Simulation summary

Formula  Symmetry  Theory  Result
Pt5SbSe3  P-1  DFT (r2SCAN)  density ρ 12.67 g/cm^3; E_coh 4.65 eV/atom; DOS at the Fermi level 0.295 per eV per atom
BaTaO3  Pm-3m  DFT (PBEsol)  shear modulus 98 GPa; Young's modulus 253 GPa
Nb17V6Tc8O16  I4/mmm  r2SCAN, with independent particles  extinction coefficient k of the film at 365 nm 3.19; n (film, λ = 365 nm) 2.84
ZrRuSe  F-43m  hybrid DFT (HSE06)  calculated bandgap energy 0.5 eV
SrCuZnAl3  P-6m2  DFT (PBEsol)  E_form -0.3 eV/atom
Rb4Sr28Sn11Bi28  P23  r2SCAN+rVV10  E_form -0.8 eV/atom
orthorhombic palladium diselenide  Pbca  DFT (r2SCAN)  E_form -0.3 eV/atom
HgWMoSe4  P2_1/m  hybrid DFT (HSE06)  calculated minimum direct energy gap 0.85 eV
Ti2Pt15Sn3  R-3m  DFT (PBEsol)  Allen–Dynes logarithmic average frequency 9.2 meV; twice the first moment of the Eliashberg function α²F(ω) 26 meV²
Ni5O8  Imm2  r2SCAN+U  E_form -0.8 eV/atom
ordered In0.2Al0.8As  I-4m2  r2SCAN+rVV10  cell volume per atom 24 Å³ per atom
Sc4Nb5C4N5  I4mm  DFT (r2SCAN)  bulk modulus B 264 GPa